Simulation summary

| crystal | space group | case | method | isotropic ¹³C hyperfine coupling constant [MHz] | axial component b of the carbon-13 hyperfine tensor (A∥ = a + 2b) [MHz] | integrated spin magnetization in the atom's Voronoi volume [electrons] | Ns↑ − Ns↓ in the atom's PAW sphere [electrons] | p-projected spin magnetization within the atom's PAW sphere [electrons] |
|---|---|---|---|---|---|---|---|---|
| 4H-silicon carbide | No. 186 | nearest-neighbor C_{Si}–Ga_{Si} pair, 4H polytype, charge 0, spin 1/2, on the hexagonal site of Si and the quasi-cubic site of Si, about Cs symmetry, nucleus: C with 1 C at 1.68 Å and 3 Si at 1.93 Å, 2.59 Å from the atom with the most spin | HSE06 | 22.8 | 5.31 | 0.047 | 0.004 | 0.029 |
| C (carbon) | No. 227 | Cd_{C} defect, charge -1, spin 1/2, about C3v symmetry, nucleus: C with 4 C at 1.52 to 1.55 Å, 2.29 Å from the atom with the most spin, mean of 3 alike | HSE06 | 33.8 | 4.47 | 0.035 | 0.005 | 0.022 |